Compound	Case	Method	Remark	Mean E_seg per solute from the lowest-energy site in bulk Ru, negative if bound [eV]
F-decorated hcp Ru (10 6̄ 4̄ 1)/(8 6̄ 2̄ 9̄) 70° asymmetric GB	most stable arrangement found, 1.99 solute atoms per nm²	r2SCAN meta-GGA	not checked against measurements; the solute changed the boundary's structure	-3.22